Formula, Symmetry, System, Functional, Remark, Result
SnGe3Si8, P3m1, -, DFT-LDA, doubtful: the gap is so narrow that the bands may be crossed or inverted, "calculated direct gap Eg,dir 0.242 eV"
Al4PAs2Sb, Pmm2, -0.5% uniaxial strain along [001], GGA-PBEsol, -, longest Al bond length in the first coordination shell 2.610 angstrom; average transverse strain 0.169 %